Simulation summary

Formula	Case	Method	Remark	Total cross section for ionization by electron impact at 70 eV [Å²]	Total cross section for ionization by electron impact at 100 eV [Å²]	Total cross section for ionization by electron impact at 200 eV [Å²]	Total cross section for ionization by electron impact at 500 eV [Å²]	Total cross section for ionization by electron impact at 1000 eV [Å²]
gaseous SbH2I	name: dihydridoiodoantimony	binary-encounter-Bethe (BEB) theory on G0W0 levels//ωB97X-D3(BJ)	not checked against measurements	11.3	10.2	7.22	3.89	2.28
gaseous GaCl2(hmds)	name: (bis(trimethylsilyl)amido)dichlorogallium	binary-encounter-Bethe (BEB) theory on G0W0 levels//ωB97X-D3(BJ)	not checked against measurements	36.8	35.4	27.8	16.3	9.91
gaseous SeH(OiPr)	name: hydrido(isopropoxo)selenium	binary-encounter-Bethe (BEB) theory on G0W0 levels//ωB97X-D3(BJ)	not checked against measurements	15.0	14.6	11.5	6.67	4.03
gaseous IrI(CO)3	name: tricarbonyliodoiridium	binary-encounter-Bethe (BEB) theory on G0W0 levels//ωB97X-D3(BJ)	not checked against measurements	20.5	20.0	16.1	9.61	5.87
gaseous InCp	name: (cyclopentadienyl)indium	binary-encounter-Bethe (BEB) theory on G0W0 levels//ωB97X-D3(BJ)	not checked against measurements	17.0	16.3	13.0	7.71	4.71
gaseous Sn(SH)3	name: tris(sulfanyl)tin	binary-encounter-Bethe (BEB) theory on G0W0 levels//ωB97X-D3(BJ)	not checked against measurements	17.2	15.8	11.5	6.33	3.73
gaseous InO	name: indium monoxide	binary-encounter-Bethe (BEB) theory on G0W0 levels//ωB97X-D3(BJ)	not checked against measurements	6.08	6.10	5.22	3.32	2.09
gaseous Ir(NO)	name: nitrosyliridium	binary-encounter-Bethe (BEB) theory on G0W0 levels//ωB97X-D3(BJ)	not checked against measurements	11.3	11.0	8.84	5.30	3.24
gaseous MoCl4(PMe3)2	name: tetrachlorobis(trimethylphosphine)molybdenum	binary-encounter-Bethe (BEB) theory on G0W0 levels//ωB97X-D3(BJ)	not checked against measurements	48.7	46.2	35.4	20.2	12.1
gaseous GaMe2(OSiMe3)	name: dimethyl(trimethylsiloxo)gallium	binary-encounter-Bethe (BEB) theory on G0W0 levels//ωB97X-D3(BJ)	not checked against measurements	24.2	23.6	18.8	11.2	6.88
gaseous SiH(NEt2)	name: (diethylamido)hydridosilicon	binary-encounter-Bethe (BEB) theory on G0W0 levels//ωB97X-D3(BJ)	not checked against measurements	18.2	17.4	13.5	7.76	4.67
gaseous ZrClBr2	name: dibromochlorozirconium	binary-encounter-Bethe (BEB) theory on G0W0 levels//ωB97X-D3(BJ)	not checked against measurements	16.4	15.5	11.7	6.60	3.93
gaseous SnI3	name: tin triiodide	binary-encounter-Bethe (BEB) theory on G0W0 levels//ωB97X-D3(BJ)	not checked against measurements	20.5	18.4	13.1	7.05	4.12
gaseous HfCpCl3	name: trichloro(cyclopentadienyl)hafnium	binary-encounter-Bethe (BEB) theory on G0W0 levels//ωB97X-D3(BJ)	not checked against measurements	25.7	24.7	19.2	11.1	6.70